Computed values

We ran r²SCAN on amorphous Hf61Ti39 oxide (remark: a learned potential made the glass) and found that its zero-frequency dielectric constant is 22.8. We ran r2SCAN with HSE06's shift on amorphous HfAlZrOx (Hf:Al:Zr = 52:39:9) (remark: a learned potential made the glass) and found that its theoretical Tauc gap is 5.55 eV and its optical constant n at 633 nm is 1.977.